solid Pb(C9H10NS2)2 (C9H10NS2 has SMILES CN(Cc1ccccc1)C(=S)[S-]), 2 formula units per primitive cell of the P2/c molecular crystal by rev-vdW-DF2 (remark: this method missed its lab check on differences between like compounds; probably too high, as the crystal has no thermal expansion or disorder) => solid-to-vapor entropy change at 1 bar and 298 K 283 J/(mol K)